Computed values

At the r2SCAN+rVV10 level, C16H32CoN2O16P4 in P-1 shows a ⟨V_Bader⟩(N) of 12.5 Å³, a ⟨V_Bader⟩(H) of 4.7 Å³, a ⟨V_Bader⟩(Co) of 9.1 Å³, a ⟨V_Bader⟩(C) of 10.2 Å³, a ⟨V_Bader⟩(P) of 2.9 Å³ and a ⟨V_Bader⟩(O) of 17.0 Å³.
According to r²SCAN, Ca2Pt6P in C2/m, no. 12 (remark: metallic, and in good metals electrons carry most of the heat) has a bulk/shear modulus ratio of 3.16, a speed of longitudinal sound waves of 4.09 km/s, a transverse wave speed c_T of 1.93 km/s, a Debye sound velocity v_D of 2.17 km/s, a Debye temp. of 249 K and a theoretical minimum κ_L of 0.66 W m⁻¹ K⁻¹.
According to r2SCAN with spin–orbit coupling, C4H12AgNS5 in Cc has a spin splitting of the valence band of 1 meV and a conduction-band spin splitting of 3 meV.
At the HSE06 level, Ca3Ta3MoN8 in R-3m shows a calculated energy gap of 0.00 eV.
According to r2SCAN+rVV10, Bi2CuInSe5 in Cmc21, no. 36 has a Bader partial charge averaged over Bi sites of 1.09 e, a Bader partial charge averaged over Cu sites of 0.42 e, a Bader partial charge averaged over In sites of 1.17 e and a Bader partial charge averaged over Se sites of -0.75 e.
According to r²SCAN, Cu2RhF6 in Pnnm, no. 58 has a magnetic moment of 0.11 μ_B/atom.
At the r²SCAN level, ScCo4Ru in F-43m, no. 216 shows an imaginary part of the dielectric constant due to interband transitions at 3 eV of 20 and an imaginary part of the dielectric constant due to interband transitions at 5 eV of 8.4.
At the r2SCAN+rVV10 level, AgPdCl6 in C2/c shows an energy above hull (E_hull) of 0.0 meV/atom, a crystal binding energy relative to isolated atoms of 2.52 eV/atom and a mass density of 3.73 g/cc.
At the r2SCAN shifted to the HSE06 gap with spin–orbit coupling level, Fr4I3Cl in Cmmm, no. 65 shows a refractive index n (λ → ∞) of 1.71, an ε_inf of 2.91, an index of refraction n for 589 nm light of 1.74, a birefringence in the long-wavelength limit of 0.004, a birefringence (λ = 589 nm) of 0.004 and an Abbe no. of 27.
According to r2SCAN+rVV10, K3La2HoTe6 in C2/m, no. 12 has a Bader partial charge averaged over K sites of 0.79 e, a Bader partial charge averaged over La sites of 1.76 e, a Bader partial charge averaged over Ho sites of 1.81 e and a Bader partial charge averaged over Te sites of -1.29 e.
According to r²SCAN, HfMo2 in P63/mmc, no. 194 has a ⟨V_Bader⟩(Hf) of 14.9 Å³ and a ⟨V_Bader⟩(Mo) of 19.4 Å³.
At the r²SCAN level, Fe2TiSi in P4/mmm, no. 123 shows a solar absorptance α_s (opaque) of 47 %, a daylight transmittance of a 10 nm film of 15 %, a spectral width of the indefinite-permittivity range of 0.00 eV and a mean imaginary dielectric constant ε₂ due to interband transitions at wavelengths of 800 to 2500 nm of 15.
At the r²SCAN level, WPd4Ag in Pmmm, no. 47 shows a C_abs/V of a small sphere in water (400–700 nm) of 10 μm²/μm³ and a C_abs/V of a small sphere in water (700–1350 nm) of 3.2 μm²/μm³.
According to r²SCAN, V2Zn in Fmmm, no. 69 has an imaginary part of the dielectric constant due to interband transitions at 3 eV of 21 and an imaginary part of the dielectric constant due to interband transitions at 5 eV of 7.9.
At the r²SCAN level, LaNiZn in P-62m shows an unscreened Drude plasma energy of 3.60 eV, a lowest bare plasma energy over all polarisations of 3.17 eV, an energy of the lowest plasmon mode of 12.26 eV, a negative of the ratio of the real to the imaginary part of the permittivity at 633 nm of 0.22, a solar absorptance α_s (opaque) of 36 % and a daylight transmittance of a 10 nm film of 24 %.
At the r²SCAN level, Ba2Sr in P-3m1, no. 164 (remark: metallic, and in good metals electrons carry most of the heat) shows a bulk/shear modulus ratio of 1.45, a speed of longitudinal sound waves of 2.36 km/s, a transverse wave speed c_T of 1.41 km/s, a Debye sound velocity v_D of 1.56 km/s, a Debye temp. of 117 K and a theoretical minimum κ_L of 0.18 W m⁻¹ K⁻¹.